Calculated properties

InBiOF5 [C2/m, monoclinic] | PBEsol | density: 6.169 g/cm³ | mean distance to the nearest neighbour: 2.137 Å | lattice constant a: 9.261 Å | lattice constant b: 6.807 Å | lattice constant c: 8.152 Å | β of the conventional cell: 114.4 °
MnFe2 [P-3m1] | MACE-MPA-0 (machine-learned potential) | shear modulus (Hill average): 78.39 GPa | Young's modulus (Hill average): 191.3 GPa | elastic constant C11: 275.7 GPa | elastic constant C12: 50.95 GPa | elastic constant C13: 14.29 GPa | elastic constant C33: 315.3 GPa